| Formula | Space group | System | Theory | Remark | Result | measured |
|---|---|---|---|---|---|---|
| Sc₂S(10-10) surface | P6₃/mmc | slab thickness = 5.9 Å | hybrid DFT (HSE06) | - | calculated energy gap 0.00 eV | - |
| W2Mo3Se10 | Cm | sheet, 1 layer | r2SCAN-L | - | calculated energy gap 1.51 eV | bulk Mo0.6W0.4Se2 (alloy, P63/mmc): smallest direct gap = 1.55 eV (single crystal, 300 K, A exciton transition energy, exciton binding not added, piezoreflectance) |
| PbSnSSe | Cm | Br_S defect (site 1 of 2), on 1 of 9 sublattice sites | hybrid DFT (HSE06) | - | calculated largest energy gap near the Fermi level 0.486 eV; calculated ε(lowest unoccupied) − ε(highest occupied) 0.000 eV | - |
| Sn₃As₂S₆ | P-3 | - | hybrid DFT (HSE06) | - | calculated minimum direct band gap 1.357 eV | - |
| ordered AgPtAl₀.₅Ga₀.₅ | Pm | - | SevenNet-l3i5 (machine-learned potential) | - | formation energy from the elements -0.42 eV per atom | - |
| cubic perovskite TlMnCl₃ | Pm-3m | neutral v_Tl defect, cell size N_atoms = 30 | DFT-LDA | doubtful | cell spin magnetic moment 0.005 Bohr magnetons; maximum local spin moment 4.404 Bohr magnetons | - |
| ordered Mg₀.₂₅Zn₀.₇₅S | P3m1 | neutral v_Zn defect (site 5 of 6), cell size N_atoms = 48 | DFT (PBEsol) | doubtful: the moment doesn't fit the electron count, so bands are partly filled on this k-mesh | cell spin magnetic moment 0.933 Bohr magnetons; maximum local spin moment 0.166 Bohr magnetons | - |
| AgNiPtO₄ | Imma | neutral v_O defect (next to 1 Ag, 1 Ni and 2 Pt), cell size N_atoms = 28 | DFT (r2SCAN) | - | average nearest-neighbor outward relaxation at the defect site -0.242 Å; largest atomic shift in the host crystal 0.823 Å | - |
| Ca₅LaAg₄Ga₂ | I4mm | dopants far apart | DFT (r2SCAN) | - | shortest La–La distance 6.480 Å | - |
| ordered AlP₀.₄As₀.₂Sb₀.₄(100) surface | Imm2 | slab thickness = 8.2 Å | DFT (PBEsol) | - | calculated minimum direct band gap 1.030 eV | - |
| AgCu₂AuSn₂ | Cmcm | - | PET-OMat-S (machine-learned potential) | - | softest optical mode frequency at q = 0 (negative if unstable) 19.56 cm⁻¹ | - |
| BaAgAlH₆(110) surface | F-43m | slab thickness = 10.8 Å | DFT (PBEsol) | - | calculated energy gap 0.60 eV | - |
| CsBr₃(010) surface | Pnma | slab thickness = 13.1 Å | hybrid DFT (HSE06) | - | E_surf 0.05 J/m2 | - |
| LaZrAs | P4/nmm | - | DFT (PBEsol) | - | formation energy from the elements -1.02 eV per atom | - |
| HfTaW2Si2 | Fmm2 | (110) surface, 8.7 Å film | AM05 | doubtful: it includes the strain energy of another functional's geometry | E_surf 2.69 J/m2 | - |
| ordered NbMoS₃.₅Se₀.₅ | P3m1 | neutral v_S defect (site 6 of 7), 36-atom supercell, elemental reference states | PET-OMAD-S (machine-learned potential) | doubtful: it includes the strain energy of another functional's geometry | defect formation enthalpy ΔHf 3.17 eV | - |
| Zr₃NiIrPdAl₃ | P-6 | - | TM | - | near-Fermi-level density of states (DOS, window half-width ≈ 0.4 eV) 0.473 states/eV per atom | - |
| ordered Sn₀.₃₇₅Ge₀.₆₂₅ | Pmm2 | neutral v_Sn defect (site 2 of 3), cell size N_atoms = 32 | DFT (r2SCAN) | - | near-Fermi-level density of states (DOS, window half-width ≈ 0.4 eV) 0.207 states/eV per atom | - |
| Sr₅Au₂Ga | Fmmm | neutral v_Sr defect (4-fold site), cell size N_atoms = 32 | DFT (r2SCAN) | - | near-Fermi-level density of states (DOS, window half-width ≈ 0.4 eV) 0.696 states/eV per atom | - |
| H-type La₂Si₂O₇ | - | In_La defect (site 1 of 4), on 1 of 8 sublattice sites | PBEsol0 | - | calculated largest energy gap near the Fermi level 5.960 eV; calculated ε(lowest unoccupied) − ε(highest occupied) 5.960 eV | - |
| NbPdGe | Pnma | - | PET-OMat-S (machine-learned potential) | - | Debye temperature derived from elastic moduli 361.2 K | - |
| LaRhGeO | P4/nmm | - | DFT (r2SCAN) | - | V/N 18.5 Å3/atom | - |
| Sc₅SbBi₄ | Immm | neutral Cuᵢ defect, cell size N_atoms = 30 | hybrid DFT (HSE06) | - | near-Fermi-level density of states (DOS, window half-width ≈ 0.4 eV) 0.166 states/eV per atom | - |
| ordered K₀.₅Na₀.₅TlBr₂ | P2/m | Cd_Tl defect (site 1 of 2), on 1 of 8 sublattice sites | BLYP | - | cell spin magnetic moment 1 Bohr magnetons; maximum local spin moment 0.546 Bohr magnetons | - |